First-principles data

[AM05] BiCu3Sn2 [P63/mmc], substitutional antimony impurity at the tin site, site fraction 1/12 (remark: doubtful: it includes the strain energy of another functional's geometry): substitutional energy = 0.04 eV
[HISS] Cd2Hg2Se5Zn [I-4m2], substitutional sulfur impurity at the selenium site (next to 2 Cd and 2 Zn), doped with 10% sulfur: calculated largest E_g near the Fermi energy = 1.148 eV, calculated energy separation between the highest filled and lowest empty states = 1.148 eV
[r²SCAN] Ba3In2Pd7 [C2/m], substitutional thallium impurity at the indium site, site fraction 1/6: density of states within about 0.4 eV of the Fermi energy = 0.411 states/eV per atom
[GGA-PBEsol] InS2Sc [P63/mmc]: enthalpy of formation = -1.36 eV per atom
[GGA-PBEsol] Ba3Mg2(101) slab [P4/mmm], thickness t = 12.6 Å: surface energy = 0.50 J m⁻²
[HSEsol+SOC] Ba4InMg(110) slab [P4/mmm], thickness t = 9.0 Å: calculated band gap = 0.00 eV
[PET-MAD-S 1.6 (machine-learned potential)] Mo4V [C2/m]: enthalpy of formation = -0.09 eV per atom
[r²SCAN+SOC] C3Nb5Ta [R3]: density of states within about 0.4 eV of the Fermi energy = 0.366 states/eV per atom
[GGA-PBEsol] GeLa4Mg3(110) slab [P4/mmm], thickness t = 5.6 Å: surface energy = 0.86 J m⁻²
[GGA-PBEsol] C2Ga2MnTa3 [P3m1], substitutional molybdenum impurity at the tantalum site (site 2 of 3), site fraction 1/12: density of states within about 0.4 eV of the Fermi energy = 0.477 states/eV per atom, spin polarization ratio near the Fermi energy = -3.84 %, largest on-site spin moment = 1.122 μB
[MS-B86bl] In3Pd2PtY3 [P31m], neutral hydrogen in an interstitial position, 27-atom host supercell: density of states within about 0.4 eV of the Fermi energy = 0.584 states/eV per atom
[HSE] SrIr4Ga2Ge4, (001) film, about 9 Å thick (on the ordered crystal's own axes), with Sn for the outermost Ge: calculated band gap = 0.00 eV